Computed values

We ran HSE06 on Bi25GaO39 (bismuth gallium oxide) in P1 and found that its bandgap calculated with spin–orbit coupling (SOC) is 3.15 eV.

When the Rh-Ag-Sn compound Rh2AgSn in Fm-3m is calculated with r2SCAN, the bandgap calculated with spin–orbit coupling (SOC) is 0.00 eV.

We ran r2SCAN on Ti3Pt2Ga3 in P-62m and found that its bandgap calculated with spin–orbit coupling (SOC) is 0.00 eV.

We ran r2SCAN on the Ba-Ir-Al compound Ba2Ir3Al9 in Cmcm and found that its bandgap calculated with spin–orbit coupling (SOC) is 0.00 eV.

When Hf3Ni3PdAs4 (hafnium nickel palladium arsenide) in Pm is calculated with r2SCAN, the bandgap calculated with spin–orbit coupling (SOC) is 0.00 eV.

When the La-Ir-Pd-Sn compound LaIrPdSn2 in P4/nmm is calculated with r2SCAN, the bandgap calculated with spin–orbit coupling (SOC) is 0.00 eV.

When the Y-Au-In compound Y2Au15In2 in R-3m is calculated with r2SCAN, the bandgap calculated with spin–orbit coupling (SOC) is 0.00 eV.

We ran HSE06 on Ni3Pb2S2 in R-3m and found that its bandgap calculated with spin–orbit coupling (SOC) is 0.00 eV.

When PtInBi in F-43m is calculated with HSE06, the bandgap calculated with spin–orbit coupling (SOC) is 0.00 eV.

We ran r2SCAN on the Mg-Mn-Rh-Pt compound MgMnRhPt in F-43m and found that its bandgap calculated with spin–orbit coupling (SOC) is 0.00 eV.

When Mg3Pd4Pt3P2 (magnesium palladium platinum phosphide) in Cmmm is calculated with HSE06, the bandgap calculated with spin–orbit coupling (SOC) is 0.00 eV.

When the Sr-Au-Sn compound SrAuSn in C2/m is calculated with r2SCAN, the bandgap calculated with spin–orbit coupling (SOC) is 0.00 eV.